DFT results

1. TiF4 (I4/mmm), (105) surface: r2SCAN+rVV10 (remark: perhaps lowered by a distortion) surface formation energy 0.30 J m-2
2. MoZn₂(112̄1) surface (P6₃/mmc, hexagonal): r2SCAN surface formation energy 2.08 J m-2
3. ordered CuSe₀.₇₅S₀.₂₅(0001) surface (P3m1, trigonal): r2SCAN+rVV10 surface formation energy 0.23 J m-2
4. CsTlP₂S₆(1 0 1) surface (Imm2, orthorhombic): r2SCAN surface formation energy 0.09 J m-2
5. Ca2BiNbO6 (P21/c), (011) surface: r2SCAN (remark: may be polar) surface formation energy 0.96 J m-2
6. Pt₂SnBi(213̄0) surface (P6̄m2, hexagonal): r2SCAN surface formation energy 0.84 J m-2
7. ordered SiTe₀.₅S₁.₅(1 1 0) surface (P2₁/c, monoclinic): r2SCAN+rVV10 surface formation energy 0.55 J m-2
8. Zr₂CoNiGeSb(101̄4) surface (R3m, rhombohedral), without spin polarization: r2SCAN (remark: may be polar) surface formation energy 2.06 J m-2
9. K₃Pb₅ThF₁₇(1 0 2̄) surface (P1, triclinic): r2SCAN surface formation energy 0.38 J m-2
10. Zr₂V₃Al(112̄1) surface (P6₃/mmc, hexagonal): r2SCAN surface formation energy 1.99 J m-2
11. InN (F-43m), (111) surface: r2SCAN surface formation energy 2.16 J m-2
12. TiSi₃₉C₄₀(0 1 0) surface (Cm, monoclinic): r2SCAN surface formation energy 2.96 J m-2